DFT results

Task: estimate the DFT (r2SCAN) result for the thallium copper telluride TlCu4Te3 (Pmmm, No. 47) (treated as non-magnetic).
Answer: formation energy -0.07 eV per atom

Task: estimate the r2SCAN+rVV10 result for the Ca-Cu-Zn compound CaCu2Zn3 (P6/mmm, No. 191).
Answer: formation energy -0.23 eV per atom